Simulation summary

We ran PBEsol on the band of the O-H stretch of hydrogen-bonded OH bonded to Si (2 modes per cell) at the reacting site before the step Hf-O-H* + GaMe3 → Hf-O-GaMe2* + CH4 (earlier: HfCl4 binds at O-H and loses Cl as HCl, then H2O replaces the grafted group's Cl with OH, releasing HCl (three times)) on SiO2(101) (α-cristobalite, 4.9 single silanols/nm²) (1.6 nm² cell) (remark: not checked against measurements; rough, from few k-points) and found that its in-plane IR intensity per cell (x + y) is 3400 km/mol.